Computed values

| Crystal | Space group | Method | Reflectance at 450 nm [%] | Reflectance at 550 nm [%] | Reflectance at 633 nm [%] | Reflectance at 650 nm [%] |
|---|---|---|---|---|---|---|
| In7Cu5Sc | Imm2 | DFT (r2SCAN) | 72 | 72 | 70 | 70 |
| ordered Ta0.5Nb2.5Ru2 | C2/m | DFT (r2SCAN) | 61 | 63 | 62 | 62 |
| SnAl3Ca4 | Pmm2 | DFT (r2SCAN) | 43 | 44 | 55 | 55 |
| AlPt2Mg3La2 | Cm | DFT (r2SCAN) | 55 | 57 | 56 | 56 |
| MnCaC | P4/nmm | r2SCAN+rVV10 | 28 | 41 | 52 | 54 |
| Ga2AuIrLa | P4/nmm | DFT (r2SCAN) | 54 | 57 | 61 | 61 |
| V2CuAu | P4mm | DFT (r2SCAN) | 59 | 59 | 60 | 60 |
| Zr3Hf4N8 | C2/m | DFT (r2SCAN) | 13 | 42 | 63 | 63 |
| ZrTi | Pmma | DFT (r2SCAN) | 59 | 63 | 60 | 61 |
| GaPd3La4 | Pmm2 | DFT (r2SCAN) | 45 | 51 | 52 | 53 |
| Ba3Al2Sb4 | C2/m | r2SCAN+rVV10 | 41 | 39 | 39 | 39 |
| AuPdSb4 | P21/c | DFT (r2SCAN) | 64 | 63 | 62 | 62 |
| BiIn5Mg2 | Pbam | DFT (r2SCAN) | 84 | 84 | 84 | 84 |
| NiCa3 | Cmcm | r2SCAN+rVV10 | 59 | 66 | 67 | 66 |
| NiAsP | P21/c | DFT (r2SCAN) | 58 | 57 | 57 | 57 |
| SnNiLa3 | P63/mmc | DFT (r2SCAN) | 47 | 56 | 58 | 57 |
| Zn5Ag7Ba | Imm2 | DFT (r2SCAN) | 71 | 76 | 78 | 78 |
| Sr2LaMg | P4mm | DFT (r2SCAN) | 54 | 61 | 61 | 62 |
| GaAu2Ca3 | P4/mmm | DFT (r2SCAN) | 46 | 49 | 69 | 73 |
| In2CoLa6 | C2/m | DFT (r2SCAN) | 50 | 54 | 56 | 56 |
| ZnPdY4 | F-43m | DFT (r2SCAN) | 59 | 56 | 55 | 55 |
| ordered Sn0.2Ge0.8Se | C2/m | DFT (r2SCAN) | 69 | 72 | 66 | 65 |
| Al5NbHf6 | Cmmm | DFT (r2SCAN) | 56 | 55 | 57 | 58 |
| GaZn4Ni5 | P4/mmm | DFT (r2SCAN) | 40 | 55 | 62 | 63 |